First-principles data

Compound, Symmetry, System, Theory, Remark, Strontium-87 Fermi-contact hyperfine coupling [MHz], Axial part (A∥ − A_iso)/2 of the ⁸⁷Sr hyperfine interaction [MHz]
HfO2, Pca21, "Sr on Hf's site, charge -1, spin 1/2, about C1 symmetry, nucleus: Sr with 8 O at 2.32 to 3.04 Å, part of the defect, 2.33 Å from the atom with the most spin", DD-PBE0 on HSE06 geometries, this charge is never the stable one; the electron may be partly the host's own; the isotropic part lacks core polarization, -18.7, -7.06